First-principles data

3C-SiC (space group F-43m), interstitial Cr by DD-RSH-CAM => Cr–C nearest-neighbour bond length for charge +3 1.91 Å, Cr–C nearest-neighbour bond length for charge +2 1.93 Å, Cr–C nearest-neighbour bond length for charge +1 1.98 Å